wurtzite Al0.67Sc0.33N with In on 12.5% of the cation sites, stress-free, one quasi-random Al26Sc16In6N48 cell / PBEsol (remark: the same calculation in r2SCAN+rVV10 missed its lab check) / k_t² 19.6 %
wurtzite GaN with Lu on 33.3% of the cation sites, (0001) film at -2% biaxial strain, one quasi-random Ga32Lu16N48 cell / r²SCAN (remark: not checked against measurements) / k_t² 4.0 %
layer-ordered wurtzite AlN with Y on 25% of cation sites, all in every second (0001) cation layer, Al36Y12N48 periodic cell, no epitaxial constraint, relaxed lattice / r²SCAN (remark: the same calculation in r2SCAN+rVV10 missed its lab check) / k_t² 6.9 %
Ga-doped wurtzite Al0.75Sc0.25N with Ga on 16.7% of cation sites, (0001) film, biaxial strain ε = +1%, one quasi-random cation arrangement in an Al28Sc12Ga8N48 cell / PBEsol (remark: the same calculation in r2SCAN+rVV10 missed its lab check) / k_t² 18.5 %
wurtzite AlN co-doped with Ca (8.33% of cation sites) and Hf (8.33% of cation sites), stress-free, Al40Ca4Hf4N48 SQS supercell, one configuration / PBEsol (remark: the same calculation in r2SCAN+rVV10 missed its lab check) / k_t² 10.8 %
Y-doped wurtzite AlN with Y on 8.33% of cation sites, stress-free, Al44Y4N48 SQS supercell, one configuration / PBEsol (remark: the same calculation in r2SCAN+rVV10 missed its lab check) / k_t² 10.0 %
w-GaN, film orientation (0001), biaxial strain ε = -3% / LDA (remark: not checked against measurements) / k_t² 0.6 %
layer-ordered wurtzite GaN with Sc on 33.3% of cation sites, all in every second (0001) cation layer, Ga32Sc16N48 periodic cell, no epitaxial constraint, relaxed lattice / PBEsol (remark: not checked against measurements) / k_t² 5.4 %